First-principles data

Q: What does DFT-PBEsol give for the orthorhombic GaTi3 (001) surface (Pmmn) (10.2 Å thick layer)?
A: The N(E) within ~0.2 eV of E_F is 0.984 states/eV per atom.

Q: What does DFT-r2SCAN give for the hexagonal GeMg4Rh2Sn (11-20) surface (P-6m2) (6.6 Å thick layer)?
A: The N(E) within ~0.2 eV of E_F is 0.519 states/eV per atom.

Q: What does DFT-PBEsol give for a slab cut parallel to the (110) plane of MgMnPtRh (approximately 9 Å thick, with Cd on the outermost Mg sites)?
A: The N(E) within ~0.2 eV of E_F is 0.738 states/eV per atom, the electron spin polarization in an energy window around E_F is 38.51 % and the largest on-site spin moment is 3.799 Bohr magnetons.

Task: estimate the optB88-vdW result for an isolated sheet of monoclinic S8Se2TaW4 (Cm) (layer number N = 1).
Answer: N(E) within ~0.2 eV of E_F 0.242 states/eV per atom

Task: estimate the DFT (LDA) result for orthorhombic B4Co2Ta (Immm).
Answer: N(E) within ~0.2 eV of E_F 0.297 states/eV per atom

Q: What does DFT-HSE06 give for the orthorhombic Ag9Cu (110) surface (Pmmm) (9.3 Å thick layer) (remark: doubtful)?
A: The N(E) within ~0.2 eV of E_F is 0.355 states/eV per atom.

Task: estimate the DFT (LDA) result for tetragonal AuNb5Pd4 (P4/mmm).
Answer: N(E) within ~0.2 eV of E_F 0.799 states/eV per atom

Q: What does DFT-r2SCAN give for the (10-10) surface of V5Cr (P63/mmc) (12.8 Å film)?
A: The N(E) within ~0.2 eV of E_F is 0.912 states/eV per atom.

Task: estimate the DFT (LDA) result for the tetragonal CuSi2Zr (100) surface (P4/nmm) (7.4 Å thick layer) (remark: doubtful).
Answer: N(E) within ~0.2 eV of E_F 0.557 states/eV per atom

Task: estimate the DFT-r2SCAN result for a (110) film of Ba2ZnIn (about 14 Å thick, with Ca for the outermost Ba).
Answer: N(E) within ~0.2 eV of E_F 0.776 states/eV per atom

Q: What does WC give for YNiCu (Pmma)?
A: The N(E) within ~0.2 eV of E_F is 0.646 states/eV per atom.

Q: What does optB88-vdW give for orthorhombic AuHf2Pd2 (Cmcm)?
A: The N(E) within ~0.2 eV of E_F is 0.588 states/eV per atom.